First-principles data

PBEsol-1/2 gives In₂SnTe (I4̄2d) a PBEsol-1/2 band gap of 0.27 eV.